Calculated properties

HSE06 gives CN at an sulfur site in freestanding monolayer 2H-MoS2 (remark: not checked against measurements) a formation energy when neutral (from graphite, N2 gas and α-S) of 3.94 eV. r2SCAN+rVV10 gives an adatom of F on free-standing monolayer InSe (remark: the same atoms are lower as another defect; not checked against measurements) an E_f(q = 0), F2 gas reference of -1.41 eV.